First-principles data

4H-silicon carbide, Be incorporated on the C sublattice (Be_{C}), 4H polytype, charge +1, spin 3/2, on the quasi-cubic site of C, about C3v symmetry, nucleus: Si with 3 C at 1.87 Å and 1 Be at 2.10 Å, 2.1 Å from the atom with the most spin, mean of 3 alike by PBEsol on HSE06 geometries (remark: this charge is never the stable one; the isotropic part lacks core polarization) => isotropic ²⁹Si hyperfine coupling a -28.6 MHz, axial ²⁹Si hyperfine coupling b (A∥ = a + 2b) -11.1 MHz
β-silicon nitride, defect pair of Ge incorporated on the Si sublattice and Hf incorporated on the Si sublattice (Ge_{Si}–Hf_{Si}), charge -1, spin 1/2, about C1 symmetry, nucleus: Si with 4 N at 1.68 to 1.78 Å, 2.89 Å from the atom with the most spin, the lower in isotropic coupling's size of 2 such by HSE06 (remark: this charge is never the stable one; the isotropic part lacks core polarization) => isotropic ²⁹Si hyperfine coupling a 1.47 MHz, axial ²⁹Si hyperfine coupling b (A∥ = a + 2b) -6.47 MHz
diamond cubic silicon in Fd-3m, No. 227, defect pair of a substitutional Sn dopant and a Ni interstitial defect (Sn_{Si}–Ni_{i}), charge +1, spin 1/2, about Cs symmetry, nucleus: Si with 3 Si at 2.34 to 2.36 Å, 1 Ni at 2.38 Å and 1 Sn at 2.66 Å, 2.38 Å from the atom with the most spin, mean of 2 alike by r2SCAN on HSE06 geometries (remark: sensitive to the k-mesh; the isotropic part lacks core polarization) => isotropic ²⁹Si hyperfine coupling a 0.31 MHz, axial ²⁹Si hyperfine coupling b (A∥ = a + 2b) -4.01 MHz